Computed values

SrHg3Ti4O12 [Im-3] / r2SCAN with the gap of HSE06, with independent particles / 633 nm k value of the film 0.00 / film refractive index at 633 nm 2.63
baddeleyite-type titania / r2SCAN with the gap of HSE06, with independent particles / 633 nm k value of the film 0.00 / film refractive index at 633 nm 2.54
CaHgTi₂O₆ [P4₂/nmc, no. 137] / r2SCAN with the gap of HSE06, with independent particles / 633 nm k value of the film 0.00 / film refractive index at 633 nm 2.52